Simulation summary

According to HSE, γ-lead orthovanadate has a calculated E_g of 4.31 eV.
According to r²SCAN+rVV10, the (001) surface of W2Te3Se (Pm) has a surface energy γ of 0.16 J/m².
According to HSE, rhombohedral potassium bismuthate (R-3, no. 148) has an atomic volume of 17.1 A^3/atom.
At the HSE level, rhombohedral GaCrV2O6 (R3, no. 146) shows an E_form of -2.45 eV atom⁻¹.
According to r²SCAN, tetragonal lithium tungstate (I-42d, no. 122) has a magnetic moment per atom of 0.00 μ_B/atom.
At the r²SCAN+rVV10 level, tetragonal CuCdBeAlTe4 (I-4, no. 82) shows a magnetic moment per atom of 0.00 μ_B/atom.
At the r²SCAN level, a (110) slab of cubic Y2RuIr (Fm-3m, no. 225) (remark: on (110), with the saddle 0.13 eV below the gas) shows a r2SCAN activation energy for CH4 dissociation from the gas phase of 0.00 eV.
At the r²SCAN level, hexagonal OsIr3 (P63/mmc, no. 194) shows a density of 22.45 g/cm³, a decomposition energy (negative if stable) of 79 meV/atom, a cohesive energy of 7.31 eV atom⁻¹ and a N(E_F) of 1.02 per eV per atom.
According to r²SCAN+rVV10, a (011) slab of orthorhombic Sc2VO5 (Cmc21, no. 36) (remark: may be polar) has a surface energy γ of 1.19 J/m².
At the r²SCAN level, Sc3AsSe (P4/nmm) shows a shear modulus μ of 55 GPa and a Young modulus of 135 GPa.
At the r²SCAN level, a (12-2) slab of triclinic Mg15BeSi16As24P8 (P1, no. 1) shows a surface energy γ of 0.77 J/m².
At the a hydrogen-like model (on r²SCAN's band mass) level, P on Si's site in Ru4GeSi5 (Pca21) (remark: a hydrogen-like estimate) shows a dopant donor ionisation energy from the conduction-band edge of 0.00 eV and an ionisation energy of the defect's deepest level with respect to the closer band edge of 0.00 eV.